r²SCAN predicts that Bi4Te5S (space group #166) has a net magnetic moment μ of 0.00 μB per atom. LDA gives Pt3Nd (space group #221) a bulk modulus of 196 GPa.